TiMoCu [P4/nmm], (101) surface, ending in MoCu over Ti by DFT-r2SCAN -> work function 4.21 eV
delafossite YbAgO₂(0001) slab, outermost layer a half-occupied layer of Ag, subsurface O, from the bulk band edges by DFT-HSE06 -> ionization potential 4.82 eV